Simulation summary

| compound | symmetry | method | result |
|---|---|---|---|
| SnPrLi | P63mc | DFT (r2SCAN) | states at the Fermi level 0.19 per eV per atom |
| C13H10ClNO | P-1 | r²SCAN+rVV10 | hole mass (at 9° from the normal to the ab plane) 4.6 m_e; hole mass (at 4° from a) 11 m_e; hole mass (at 8° from b) 16 m_e |